DFT-HSE06 predicts that LiTl2VCl5 (Cmc21, no. 36) has a calculated band gap of 2.75 eV.
DFT-HSE06 gives LiScSiO4 (Pnma) a calculated band gap of 6.65 eV.
DFT-HSE06 predicts that RbLiFe2Cl6 (P1, no. 1) has a calculated band gap of 3.67 eV.
DFT-HSE06 predicts that NiIr2Pt (I-4m2, no. 119) has a calculated band gap of 0.00 eV.